Simulation summary

Within r2SCAN, TaAu5 (space group P4/mmm) (remark: doubtful) is found to have a phonon contribution to the basal-plane electrical resistivity at 300 K of 11.55 uOhm cm, a phonon-limited resistivity along the c axis at 300 K of 18.85 uOhm cm and a λe-ph of 0.425.